DFT results

GeSi3 (P3m1, No. 156) / DFT (r2SCAN) / electron effective mass m* 0.28 m_0
NaPCO (R3m) / DFT (PBEsol) / electron effective mass m* 1.48 m_0